| compound | space group | method | CBM effective mass [m₀] |
|---|---|---|---|
| sodium yttrium oxide | P6_3/mmc, no. 194 | DFT-r2SCAN | 0.47 |